DFT results

Ag3Pt in Pm-3m, No. 221 by PBEsol (remark: doubtful) -> average DOS within approximately ±0.2 eV of the Fermi level 0.296 states/eV per atom
NbHfCN in R3m, No. 160, +4.5% biaxial strain in the (0001) plane by PW91 -> calculated energy band gap 0.00 eV
AlNbO4 in P-4m2 by revTPSS -> volume per atom 9.9 Å^3/atom
In in Pmmn, No. 59, at 1 GPa by vdW-DF2 -> calculated energy band gap 0.00 eV; vs experimental value: In (I4/mmm) at ambient pressure: band gap = 0 eV (a metal, no gap)
SnKCsCl6 in P4/nmm, No. 129 by PBEsol -> formation energy -1.55 eV atom⁻¹
GeSi3C3Sn in P3m1, No. 156 by PBE -> formation energy 0.40 eV atom⁻¹
ZnCd2MgO4 in R3m, No. 160 by r²SCAN -> directional harmonic mean hole mass ⟨1/m_h*⟩⁻¹ 0.497 m_0
InAgTi2O6 in I-42m by MACE-MPA-0+D3(BJ) (machine-learned potential) -> formation energy -2.26 eV atom⁻¹
SnTiSe4, two-dimensional structure, on the lattice of HfSnSe4 by WC (remark: doubtful) -> average DOS within approximately ±0.2 eV of the Fermi level 0.299 states/eV per atom
GaCuO2 in P4mm, No. 99 by r2SCAN+rVV10 -> average DOS within approximately ±0.2 eV of the Fermi level 0.340 states/eV per atom, mean Fermi speed 5.349 10⁵ m/s
Mg4GeSiO8 in F-43m, on the lattice of Mg4SnSiO8 by PBEsol -> Hill shear modulus 92.61 GPa, E_VRH 224.0 GPa, elastic tensor component C11 224.8 GPa, elastic tensor component C12 80.11 GPa, elastic tensor component C44 109.2 GPa
Sn2BiKO6 in Amm2, No. 38 by HSE06@PBE -> calculated energy band gap 2.56 eV